| compound | symmetry | method | result |
|---|---|---|---|
| intermetallic MnAu₃Ga | P2₁/m, monoclinic | SevenNet-0 (machine-learned potential) | volume 17 Å³ per atom |
| intermetallic SrMgAg₂Au₃ | C2, monoclinic | N12 | density of states within about 0.2 eV of the Fermi level 0.339 states/eV per atom |